First-principles data

HfZrTi2O8 (I-4), -2.4% biaxial strain in the (001) plane by GGA-PBE (remark: doubtful) → total energy per atom referenced to zero strain 18.99 meV atom⁻¹
Ti2SrBaO6 (Amm2), (001) biaxial strain, ε = +1.2% by SevenNet-l3i5+D3(BJ) (machine-learned potential) → total energy per atom referenced to zero strain 3.585 meV atom⁻¹, avg. in-plane stress (+ = tension) 3.741 GPa